First-principles data

With ωB97M-V/SMD//B3LYP-D4, we obtain for the first intermediate in the aqueous hydrolysis of the Si-N bond of Si(NH2)3-NH2 (a cluster model of silicon nitride) (4 further explicit waters, in pure water, associative path; at this point: adduct) a Wiberg bond order between the central Si and the leaving N of 0.74, an IAO net charge q(Si) of the central atom of 1.73 e, an IAO atomic charge on the departing N atom of -1.00 e and a Wiberg bond order of the new Si–O bond of 0.59.
Calculations on polar orthorhombic (Pca21) Hf0.5Zr0.5O2 with Ce on 12.5% of the cation sites (clamped to the polar phase's (001) plane at 0% biaxial strain, in its own lowest orientation, one quasi-random Hf14Zr14Ce4O64 cell) with r²SCAN+rVV10 yield a cell volume normalised by the number of cation sites of 34.50 Å^3 and a σ∥ (mean in-plane stress, tensile positive) of 0.0 GPa.
With PBEsol, we obtain for the band of the antisymmetric Si-C stretch of CH3 bonded to Si (mixed with the rock of CH3 bonded to Si; 2 modes per cell) at the reacting site after the step O-H* + SiMe3(NMe2) → O-SiMe3* + HNMe2 on (OH + H)/GaAs(110) at full coverage (one OH atop each surface Ga, one H atop each surface As) (cell covering 1.4 square nanometres) (remark: not checked against measurements; the product may have lower forms) an infrared intensity per cell for polarization perpendicular to the surface of 0.0 km/mol.
With PBEsol on HSE06 geometries, we obtain for a vacancy of Ge next to a vacancy of O in α-quartz GeO2 [P3121] (charge +1, spin 1/2, about C1 symmetry, nucleus: Ge with 4 O at 1.70 to 1.92 Å, part of the defect, 4.25 Å from the atom with the most spin) a ⁷³Ge NQCC (eQV_zz/h) of -60.6 MHz and an integrated spin magnetization in the atom's Voronoi volume of 0.000 electrons.
Calculations on the F-vacancy pair (FO–VIn) in bixbyite In2O3 (at the In site with 6 O neighbors (average distance 2.19 Å), spin moment 1 μB in the -1 charge state and 0 μB in the -2 charge state) with r2SCAN (remark: one charge is never the lowest (negative U); the host also self-traps holes; such values missed their lab check) yield an emission linewidth at 0 K for hole capture by the -2 charge state of 0.32 eV.
Calculations on I loss from adsorbed cyclo[C(CH3)CH(SiI2)CHCHCH] to give adsorbed cyclo[C(CH3)CH(SiI)CHCHCH] and adsorbed I on Sc/Si-terminated ScSi(010) (axes ordered c < a < b) with harmonic transition-state theory on RPBE//rev-vdW-DF2 (remark: an adsorbate has partly split) yield a 300 °C reverse rate constant per site at unit coverages, log10(k/s⁻¹) of 6.4.
With r²SCAN+rVV10, we obtain for initially adsorbate-free monoclinic ZrO2(001) (restructured, HCl uptake of 8.4 molecules nm⁻²) (simulation cell with a 1.07 nm² cross-section parallel to the surface) (remark: a rebuilt layer, which a real surface needn't reach) a mean q_Bader(Zr) before modification, lifted surface Zr bonded to 4 added Cl atoms of 2.61 e, a mean Bader charge after the modification, lifted surface Zr bonded to 4 Cl of the added atoms of 2.51 e, an average length on the unmodified surface of the back bonds to O that stay intact, for surface Zr later lifted and bonded to 4 added Cl of 1.976 angstrom and an avg. Zr–O backbond length, post-modification (intact bonds only, raised surface Zr with 4 added Cl attached) of 2.175 angstrom.
With PBEsol on r²SCAN geometries, we obtain for Si on Mo's site in Mo3Al [Pm-3n] (rich limits set by the pure elements or spontaneous vacancies, ignoring other compounds) (remark: not checked against measurements) a solution energy of Si under Mo-rich conditions, relative to bulk Si of 0.88 eV and a solution energy of Si under Al-rich conditions, relative to bulk Si of 0.56 eV.